{"compound": "Ag2Al2Te3Se", "space_group": "#5", "system": "(20-1) slab", "method": "r2SCAN+rVV10", "surface energy [J/m2]": 0.49}
{"compound": "CaGd3Tb4N8", "space_group": "#166", "method": "r2SCAN", "volume [Å³/atom]": 15.1}
{"compound": "ScIn3(PO4)4", "space_group": "#115", "method": "r2SCAN", "net magnetic moment [μB/atom]": 0.00}
{"compound": "CaGdLuO4", "space_group": "#62", "method": "r2SCAN", "bulk modulus [GPa]": 135}
{"compound": "HfGe2MoTe3O2F16", "space_group": "#5", "method": "HSE06", "theoretical least direct gap [eV]": 2.78}
{"compound": "BaSrH4", "space_group": "#123", "method": "HSE06", "theoretical least direct gap [eV]": 2.03, "theoretical band gap with spin-orbit coupling [eV]": 1.70}
{"compound": "Ni2In2Al", "space_group": "#164", "method": "PBEsol", "shear modulus [GPa]": 64, "Young's modulus [GPa]": 163}
{"compound": "Cd3ZnP8", "space_group": "#4", "method": "HSE06", "theoretical band gap [eV]": 2.04}